Computed values

HSE06 run on Ir3Ni [P4/mmm], (110) surface, 3.8 Å film finished: work function φ = 5.62 eV
PBEsol+D3 run on In2AlAs2Sb [Cm] (remark: doubtful: it includes the strain energy of another functional's geometry) finished: formation enthalpy = -0.20 eV per atom
PBEsol run on InAl2AsSb2 [Imm2] finished: V/N = 28.6 A^3/atom
HSE06 run on Mg3Cd3Zn2O8 [Amm2], neutral Cd vacancy (site 1 of 2), 32-atom cell, from the pure elements (remark: doubtful: it includes the strain energy of another functional's geometry) finished: ΔEf = 4.70 eV
PET-OMAD-S (machine-learned potential) run on GaZn2Y3 [P4/mmm] finished: softest optical mode frequency at q = 0 (negative if unstable) = 79.95 cm^-1
rVV10 run on Se2Cl [C2/m], P incorporated on the Se sublattice (P_Se) (3-fold site), sublattice concentration 1/24 finished: computed largest energy gap near the Fermi level = 0.220 eV, computed highest occupied to lowest unoccupied eigenvalue gap = 0.000 eV
HSE06+D3(BJ) run on KN2O2SF5 [P21/m], P incorporated on the O sublattice (P_O) (2-fold site), sublattice concentration 1/8 finished: computed largest energy gap near the Fermi level = 2.513 eV, computed highest occupied to lowest unoccupied eigenvalue gap = 2.513 eV, total spin magnetic moment of the cell = 1 μ_B, highest spin magnetic moment among all atomic sites = 0.265 μ_B
HSE06+D3 run on Na2H6PtO6 [P-3] finished: computed minimum direct energy gap = 4.577 eV
r²SCAN+SOC run on In6HgTe4 [P-1], (110) surface, 4.0 Å film finished: E_vac − E_CBM = 4.11 eV
HSE06 run on PtCo4Fe [P6/mmm], (10-10) facet, d_slab = 6.9 Å finished: DOS within ~0.2 eV of EF = 0.258 states/eV per atom, spin polarization near EF = -25.11 %, highest spin magnetic moment among all atomic sites = 3.363 μ_B
HSE12 run on Zn3SeTe2 [P63mc], (10-10) facet, d_slab = 7.2 Å finished: VBM depth below vacuum = 5.94 eV
HSE06 run on KH3Cu2P2O8F2 [C2/m], neutral vacancy on the O sublattice (V_O) (site 2 of 3), cell size N_atoms = 36 finished: computed highest occupied to lowest unoccupied eigenvalue gap = 2.592 eV, total spin magnetic moment of the cell = 4 μ_B, highest spin magnetic moment among all atomic sites = 0.802 μ_B
HSE06 run on Al2AuTi [P4/mmm] finished: C33 = 211.7 GPa, C44 = 78.98 GPa, ν (Hill average) = 0.272
TM run on InSbSe3, neutral Sb vacancy in a sheet, 35-atom cell, from the pure elements (remark: doubtful: it includes the strain energy of another functional's geometry) finished: ΔEf = 1.88 eV
N12 run on InCr2S4 [I41/amd], Sn incorporated on the Cr sublattice (Sn_Cr), sublattice concentration 1/8 finished: DOS within ~0.4 eV of EF = 0.483 states/eV per atom, spin polarization near EF = -22.13 %, total spin magnetic moment of the cell = 18.43 μ_B, highest spin magnetic moment among all atomic sites = 2.683 μ_B
PBEsol run on ordered Sc2S2.5Se0.5 [C2/m], (010) facet, d_slab = 5.5 Å finished: E_vac − E_CBM = 4.55 eV